Computed values

AM05 run on tetragonal N1 Ti1 V2 [P4/nmm, No. 129] finished: average DOS within approximately ±0.2 eV of the Fermi level = 0.768 states/eV per atom
LDA run on hexagonal ordered W₀.₅Mo₀.₅Ru₃ [P6̄m2, No. 187] finished: average DOS within approximately ±0.2 eV of the Fermi level = 1.024 states/eV per atom